Simulation summary

Q: What does r²SCAN give for MnRuIr6 [P-6m2]?
A: The density of states at the Fermi energy including spin-orbit interaction is 0.86 per eV per atom and the binding energy per atom relative to free atoms (SOC included) is 6.09 eV per atom.

Task: estimate the r²SCAN result for Cu4 Pd5 Pt2 [C2/m].
Answer: density of states at the Fermi energy including spin-orbit interaction 0.97 per eV per atom

Task: estimate the r²SCAN result for Al3 Ir1 Mg2 [R-3m].
Answer: density of states at the Fermi energy including spin-orbit interaction 0.32 per eV per atom and binding energy per atom relative to free atoms (SOC included) 3.86 eV per atom

Task: estimate the r²SCAN+rVV10 result for Ga1 Te2 Y3 [Immm].
Answer: density of states at the Fermi energy including spin-orbit interaction 0.25 per eV per atom

Task: estimate the r²SCAN result for Mg4 Pd1 Sb1 [C2/c].
Answer: density of states at the Fermi energy including spin-orbit interaction 0.27 per eV per atom

Task: estimate the r²SCAN+rVV10 result for Ta7 Te12 [C2/m].
Answer: density of states at the Fermi energy including spin-orbit interaction 0.44 per eV per atom

Task: estimate the r²SCAN result for Ca1 Mg1 Sn2 [P4/mmm].
Answer: density of states at the Fermi energy including spin-orbit interaction 0.39 per eV per atom

Q: What does r²SCAN give for Au8Sn2Ge [C2/m]?
A: The density of states at the Fermi energy including spin-orbit interaction is 0.34 per eV per atom.

Q: What does r²SCAN give for Hf1 Sc3 Zr4 [Pmn21]?
A: The density of states at the Fermi energy including spin-orbit interaction is 1.07 per eV per atom and the binding energy per atom relative to free atoms (SOC included) is 5.04 eV per atom.

Task: estimate the r²SCAN result for La3 Rh2 Sn4 [C2/m].
Answer: density of states at the Fermi energy including spin-orbit interaction 0.60 per eV per atom

Q: What does r²SCAN give for Ag2MgTeS4 [Imma]?
A: The density of states at the Fermi energy including spin-orbit interaction is 0.06 per eV per atom.

Q: What does r²SCAN give for Li4 Na3 Sn2 [P-3m1]?
A: The density of states at the Fermi energy including spin-orbit interaction is 0.27 per eV per atom.

Task: estimate the r²SCAN result for Cu3 Hf1 S4 [Amm2].
Answer: density of states at the Fermi energy including spin-orbit interaction 0.50 per eV per atom and binding energy per atom relative to free atoms (SOC included) 4.48 eV per atom

Q: What does r²SCAN give for Co1 Fe1 Hf1 Zr1 [F-43m]?
A: The density of states at the Fermi energy including spin-orbit interaction is 0.45 per eV per atom and the binding energy per atom relative to free atoms (SOC included) is 5.45 eV per atom.

Task: estimate the r²SCAN result for BaPtSnSi2 [I4mm].
Answer: density of states at the Fermi energy including spin-orbit interaction 0.35 per eV per atom

Q: What does r²SCAN give for Hf1 Pt6 Zn1 [P4/mmm]?
A: The density of states at the Fermi energy including spin-orbit interaction is 0.69 per eV per atom and the binding energy per atom relative to free atoms (SOC included) is 5.57 eV per atom.

Task: estimate the r²SCAN result for Al2 Eu1 Ge1 Pt1 [I4mm].
Answer: density of states at the Fermi energy including spin-orbit interaction 0.67 per eV per atom

Task: estimate the r²SCAN+rVV10 result for Bi5 Ge2 Sr4 [P2/m].
Answer: density of states at the Fermi energy including spin-orbit interaction 0.40 per eV per atom

Task: estimate the r²SCAN result for Ag3 Au3 Ga2 [Cmcm].
Answer: density of states at the Fermi energy including spin-orbit interaction 0.27 per eV per atom

Task: estimate the r²SCAN result for Si2 Ta2 V1 [P4/mbm].
Answer: density of states at the Fermi energy including spin-orbit interaction 0.44 per eV per atom and binding energy per atom relative to free atoms (SOC included) 6.38 eV per atom

Q: What does r²SCAN give for Ge1 Ir2 Mg2 [Immm]?
A: The density of states at the Fermi energy including spin-orbit interaction is 0.41 per eV per atom.

Q: What does r²SCAN give for Al3 Ir1 Sc6 [P21/m]?
A: The density of states at the Fermi energy including spin-orbit interaction is 0.59 per eV per atom and the binding energy per atom relative to free atoms (SOC included) is 4.65 eV per atom.

Task: estimate the r²SCAN result for Au4 Zn3 [I4/mmm].
Answer: density of states at the Fermi energy including spin-orbit interaction 0.28 per eV per atom

Q: What does r²SCAN give for Ba8 Pt1 Sr6 [R-3]?
A: The density of states at the Fermi energy including spin-orbit interaction is 0.85 per eV per atom.